* cubic GeSnO3 (Pm-3m): LDA volume 12.4 Å^3/atom
* monoclinic SnZnO2 (Cm): SevenNet-0+D3(BJ) (machine-learned potential) ΔH_f -1.30 eV/atom
* rhombohedral MoSTe (R3m), under 4 GPa pressure: PBE+D2 volume 19.8 Å^3/atom
* Ge2ZrTiO6 (I4mm): r²SCAN reciprocal of the direction-averaged inverse hole effective mass 0.681 m₀